Computed values

Formula & Space group & Case & Theory & Remark & E_form [eV] \\
\hline
SrBPO5 & P3121 & neutral He interstitial, 24-atom cell, from the pure elements & DFT (r2SCAN) & - & 0.9 \\
Nb4CoAs & P4/mcc & neutral As-on-Nb antisite, 24-atom cell, from the pure elements & r2SCAN+rVV10 & - & 0.4 \\
Sc5SbBi4 & Immm, #71 & neutral Cu interstitial defect (Cu_i), pure-element reservoirs, 30-atom supercell & MACE-MPA-0 (machine-learned potential) & - & 0.3 \\
Na2SrPbCl6 & R3, #146 & neutral antisite Na on the Sr sublattice (NaSr), pure-element reservoirs, 40-atom supercell & vdW-DF2 & doubtful: it includes the strain energy of another functional's geometry & 4.6 \\
TiRuAl5 & P4/mmm, #123 & neutral Ti vacancy (VTi), pure-element reservoirs, 28-atom supercell & r2SCAN+rVV10 & - & 1.8 \\
Ti3MoSi4 & Cmc21, #36 & neutral B interstitial defect (B_i), pure-element reservoirs, 32-atom supercell & hybrid DFT (HSE06) & doubtful: it includes the strain energy of another functional's geometry & 1.1 \\
ordered GaAs0.6Sb0.4 & I-4m2, #119 & neutral antisite Ga on the As sublattice (GaAs) (site 1 of 2), pure-element reservoirs, 30-atom supercell & SCAN+rVV10 & doubtful: it includes the strain energy of another functional's geometry & 1.8 \\
Ta2WSe2Te4 & P3m1, #156 & neutral Ta vacancy (VTa) (site 2 of 2), pure-element reservoirs, 36-atom supercell & OFR2 & doubtful: it includes the strain energy of another functional's geometry & 1.8 \\
cubic Laves phase lanthanum dialuminide & Fd-3m, #227 & neutral N interstitial defect (N_i), 24-atom supercell, Al-rich conditions & DFT (LDA) & doubtful: it includes the strain energy of another functional's geometry & -1.5 \\
Ca2Au3Ga4Al & P-4m2, #115 & neutral Ga vacancy (VGa) (site 1 of 3), pure-element reservoirs, 30-atom supercell & SevenNet-0 (machine-learned potential) & - & 0.7 \\
YPd4Al3 & R-3m, #166 & neutral Al vacancy (VAl) (7-fold site), pure-element reservoirs, 32-atom supercell & DFT (r2SCAN) & - & 2.3 \\
Pt2Cu3Al2 & R3m, #160 & neutral Cu vacancy (VCu) (next to 6 Al and 6 Cu), pure-element reservoirs, 28-atom supercell & vdW-DF2 & doubtful: it includes the strain energy of another functional's geometry & 0.3 \\
Ta5NbRu6 & C2/m, #12 & neutral Ta vacancy (VTa) (site 1 of 3), pure-element reservoirs, 24-atom supercell & MS2 & doubtful: it includes the strain energy of another functional's geometry & 3.8 \\
CaIr2SiGe & P4/nmm, #129 & neutral Ca vacancy (VCa), pure-element reservoirs, 30-atom supercell & DFT (r2SCAN) & - & 3.5 \\
Rb2TeN2 & C2/c, #15 & neutral Rb vacancy (VRb), pure-element reservoirs, 30-atom supercell & DFT (PBEsol) & - & 2.7 \\
In3Al3As4Sb2 & C222, #21 & neutral Sb vacancy (VSb), pure-element reservoirs, 24-atom supercell & hybrid DFT (HSE06) & doubtful: it includes the strain energy of another functional's geometry & 3.0 \\
LiBaInCl6 & P312, #149 & neutral H interstitial defect (H_i), pure-element reservoirs, 27-atom supercell & WC & doubtful: it includes the strain energy of another functional's geometry & 1.3 \\
LaIr2Al3 & P6/mmm, #191 & neutral Al interstitial (Al_i), pure-element reservoirs, 36-atom supercell & DFT (r2SCAN) & - & 2.3 \\
BiVO4 & Pnna & neutral O interstitial, 48-atom cell, from the pure elements & vdW-DF-cx & doubtful: it includes the strain energy of another functional's geometry & 0.9 \\
GaBPAs & R3m, #160 & neutral P vacancy (VP), biaxially strained by -1.2% in the (0001) plane (ordered-cell indices), supercell of 28 atoms, chemical potentials of the pure elements & DFT (LDA) & - & 1.8 \\
LaIrSb & P31m & neutral Sb-on-Ir antisite (next to 6 La and 3 Sb), 27-atom cell, from the pure elements & r2SCAN+rVV10 & doubtful: it includes the strain energy of another functional's geometry & 1.2 \\
HfZr6N7 & C2/m, #12 & neutral N vacancy (VN) (site 3 of 4), pure-element reservoirs, 28-atom supercell & r2SCAN+D3(BJ) & - & 3.7 \\
TiAlV2C4 & P-1, #2 & neutral vanadium vacancy (Vac_V), pure-element reservoirs, 32-atom supercell & DFT (r2SCAN) & - & 7.1 \\
Zn3Se2Te & P3m1, #156 & neutral O interstitial defect (O_i), pure-element reservoirs, 48-atom supercell & r2SCAN+D3(BJ) & - & -0.3 \\
ZrSn4S2Se8 & P3m1, #156 & neutral Sn vacancy (VSn) (site 3 of 4), pure-element reservoirs, 45-atom supercell & DFT (PBEsol) & doubtful: it includes the strain energy of another functional's geometry & 4.4 \\
ordered ZnSe0.75Te0.25 & Amm2, #38 & neutral antisite Te on the Se sublattice (TeSe) (site 1 of 2), pure-element reservoirs, 32-atom supercell & r2SCAN+D3(BJ) & - & 0.7 \\
Zr4TiNbN6 & P3m1, #156 & neutral antisite Nb on the Zr sublattice (NbZr) (site 4 of 4), pure-element reservoirs, 48-atom supercell & hybrid DFT (HSE06) & doubtful: it includes the strain energy of another functional's geometry & 1.3 \\
HgTeSe2 & C2/m, #12 & neutral antisite Hg on the Te sublattice (HgTe), pure-element reservoirs, 36-atom supercell & DFT (LDA) & doubtful: it includes the strain energy of another functional's geometry & 0.0 \\
ordered MoS0.5Se1.25Te0.25 & P3m1, #156 & neutral antisite S on the Se sublattice (SSe) (site 2 of 5), pure-element reservoirs, 36-atom supercell & rev-vdW-DF2 & - & -0.5 \\
TaNbIn & I4mm, #107 & neutral Ta vacancy (VTa), pure-element reservoirs, 27-atom supercell & hybrid DFT (HSE06) & doubtful: it includes the strain energy of another functional's geometry & 2.1 \\
NbMoCN & P-6m2, #187 & neutral antisite Nb on the Mo sublattice (NbMo), pure-element reservoirs, 32-atom supercell & DFT (PBEsol) & - & -0.7 \\
ordered BaIn0.5Ga3.5 & P-4m2, #115 & neutral Ga vacancy (VGa) (site 2 of 5), pure-element reservoirs, 30-atom supercell & DFT (r2SCAN) & doubtful & 0.7 \\